First-principles data

Crystal	Case	Method	Remark	Bond length C-H [Å]	Height above the adsorbate-free surface's top heavy atom [Å]
OH-terminated α-quartz SiO$_{2}$(0001) with 9.7 OH nm⁻² as geminal silanols	C atom (in C12H33N4Zr; bonded to 3 H and C; C-C 1.51 Å) of reacted Zr(NEtMe)4 (turned into C12H33N4Zr (with H from the slab, on O)), coverage 0.70 × 10¹⁴ cm⁻²	r2SCAN+rVV10	other products may be lower	1.09	3.5